First-principles data

monoclinic yttrium zirconium nitride (Y5ZrN6) (#12) was studied in r²SCAN, where its mass per unit volume equals 6.09 g/cm3, its E_hull (compound itself excluded from the hull) equals -10 meV atom⁻¹, its cohesive energy Ec equals 6.56 eV atom⁻¹ and its density of states at the Fermi level equals 0.13 per eV per atom. tetragonal LiSr4 intermetallic (#139) was studied in r²SCAN, where its mass per unit volume equals 2.39 g/cm3 and its cohesive energy Ec equals 1.74 eV atom⁻¹. Within r²SCAN, Hf3Co2Zn3 (Cmcm) is found to have a mass per unit volume of 11.06 g/cm3, an E_hull (compound itself excluded from the hull) of 134 meV atom⁻¹, a cohesive energy Ec of 4.31 eV atom⁻¹ and a density of states at the Fermi level of 0.58 per eV per atom. Within r²SCAN, Sc2TeO6 (P321) is found to have a mass per unit volume of 4.88 g/cm3, an E_hull (compound itself excluded from the hull) of -77 meV atom⁻¹ and a cohesive energy Ec of 5.74 eV atom⁻¹. tetragonal hafnium copper germanide (HfCuGe2) (#129) was studied in r²SCAN, where its mass per unit volume equals 9.96 g/cm3, its E_hull (compound itself excluded from the hull) equals -3 meV atom⁻¹, its cohesive energy Ec equals 4.92 eV atom⁻¹ and its density of states at the Fermi level equals 0.36 per eV per atom. Within r²SCAN, monoclinic barium bismuth oxide (Ba2Bi2O5) (#14) is found to have a mass per unit volume of 7.56 g/cm3, an E_hull (compound itself excluded from the hull) of -21 meV atom⁻¹ and a cohesive energy Ec of 4.63 eV atom⁻¹. tetragonal Mn2Ga3 intermetallic (#83) was studied in r²SCAN, where its mass per unit volume equals 7.33 g/cm3, its E_hull (compound itself excluded from the hull) equals 29 meV atom⁻¹, its cohesive energy Ec equals 3.17 eV atom⁻¹ and its density of states at the Fermi level equals 0.30 per eV per atom. Within r²SCAN, HfGe2 (Cmcm) is found to have a mass per unit volume of 10.08 g/cm3, an E_hull (compound itself excluded from the hull) of -22 meV atom⁻¹, a cohesive energy Ec of 5.21 eV atom⁻¹ and a density of states at the Fermi level of 0.26 per eV per atom. MgZn2Te3 (Cc) was studied in r²SCAN, where its mass per unit volume equals 4.92 g/cm3, its E_hull (compound itself excluded from the hull) equals 13 meV atom⁻¹ and its cohesive energy Ec equals 2.63 eV atom⁻¹. tetragonal europium iridium arsenide (EuIr2As2) (#129) was studied in r²SCAN, where its mass per unit volume equals 12.44 g/cm3, its E_hull (compound itself excluded from the hull) equals 37 meV atom⁻¹, its cohesive energy Ec equals 5.18 eV atom⁻¹ and its density of states at the Fermi level equals 0.48 per eV per atom. trigonal strontium magnesium antimonide (SrMg5Sb4) (#164) was studied in r²SCAN, where its mass per unit volume equals 4.09 g/cm3, its E_hull (compound itself excluded from the hull) equals 15 meV atom⁻¹ and its cohesive energy Ec equals 2.77 eV atom⁻¹. La3BiO6 (R-3) was studied in r²SCAN, where its mass per unit volume equals 6.61 g/cm3 and its cohesive energy Ec equals 6.17 eV atom⁻¹. trigonal bismuth scandium oxide (Bi2ScO6) (#150) was studied in r²SCAN, where its mass per unit volume equals 7.68 g/cm3, its E_hull (compound itself excluded from the hull) equals 81 meV atom⁻¹, its cohesive energy Ec equals 4.57 eV atom⁻¹ and its density of states at the Fermi level equals 0.22 per eV per atom. rhombohedral barium lutetium oxide (Ba3Lu4O9) (#155) was studied in r²SCAN, where its mass per unit volume equals 8.06 g/cm3, its E_hull (compound itself excluded from the hull) equals 8 meV atom⁻¹ and its cohesive energy Ec equals 6.54 eV atom⁻¹. Within r²SCAN, orthorhombic titanium indium antimonide (Ti6InSb) (#38) is found to have a mass per unit volume of 6.05 g/cm3, an E_hull (compound itself excluded from the hull) of 4 meV atom⁻¹, a cohesive energy Ec of 4.45 eV atom⁻¹ and a density of states at the Fermi level of 0.59 per eV per atom. Within r²SCAN, orthorhombic Zr2Ga3 intermetallic (#43) is found to have a mass per unit volume of 7.25 g/cm3, an E_hull (compound itself excluded from the hull) of -3 meV atom⁻¹, a cohesive energy Ec of 4.67 eV atom⁻¹ and a density of states at the Fermi level of 0.46 per eV per atom. Within r²SCAN, cubic ScAu2In intermetallic (#225) is found to have a mass per unit volume of 12.02 g/cm3, an E_hull (compound itself excluded from the hull) of 17 meV atom⁻¹, a cohesive energy Ec of 4.00 eV atom⁻¹ and a density of states at the Fermi level of 0.43 per eV per atom. Within r²SCAN, forsterite (dimagnesium silicate) is found to have a mass per unit volume of 3.23 g/cm3, an E_hull (compound itself excluded from the hull) of -28 meV atom⁻¹ and a cohesive energy Ec of 5.86 eV atom⁻¹. Measurements on Mg2SiO4 (Pnma) find a density of 3.21 g/cm³ (olivine). Y2CuAl3 (Cm) was studied in r²SCAN, where its mass per unit volume equals 4.40 g/cm3, its E_hull (compound itself excluded from the hull) equals 32 meV atom⁻¹, its cohesive energy Ec equals 4.32 eV atom⁻¹ and its density of states at the Fermi level equals 0.48 per eV per atom. Sc5Ge3 (P63/mcm) was studied in r²SCAN, where its mass per unit volume equals 4.57 g/cm3, its E_hull (compound itself excluded from the hull) equals -107 meV atom⁻¹, its cohesive energy Ec equals 4.89 eV atom⁻¹ and its density of states at the Fermi level equals 0.55 per eV per atom. monoclinic Ti5Nb intermetallic (#8) was studied in r²SCAN, where its mass per unit volume equals 5.26 g/cm3, its E_hull (compound itself excluded from the hull) equals 48 meV atom⁻¹, its cohesive energy Ec equals 4.91 eV atom⁻¹ and its density of states at the Fermi level equals 1.00 per eV per atom. Within r²SCAN, Zr2Nb2C3 (C2/m) is found to have a mass per unit volume of 6.95 g/cm3, an E_hull (compound itself excluded from the hull) of -7 meV atom⁻¹, a cohesive energy Ec of 7.56 eV atom⁻¹ and a density of states at the Fermi level of 0.30 per eV per atom. Within r²SCAN, inverse perovskite Sr3GeO (#62) is found to have a mass per unit volume of 4.53 g/cm3, an E_hull (compound itself excluded from the hull) of -17 meV atom⁻¹ and a cohesive energy Ec of 4.02 eV atom⁻¹. hexagonal scandium cobalt silicide (Sc6Co2Si) (#189) was studied in r²SCAN, where its mass per unit volume equals 3.92 g/cm3, its E_hull (compound itself excluded from the hull) equals 163 meV atom⁻¹, its cohesive energy Ec equals 4.46 eV atom⁻¹ and its density of states at the Fermi level equals 0.79 per eV per atom.